At the GAM level, rhombohedral cesium hexafluoroosmate(V) (R-3) shows a largest single-site spin moment (m<sub>max</sub>) of 2.206 Bohr magnetons.

According to DFT-PBEsol, InFeB2O6 (R-3) (+1% uniaxial strain along [11-20]) (remark: not the ground state) has a largest single-site spin moment (m<sub>max</sub>) of 3.973 Bohr magnetons, an E<sub>strain</sub> of 0.744 meV atom⁻¹ and a σ<sub>uniaxial</sub> (tensile > 0) of 2.460 GPa.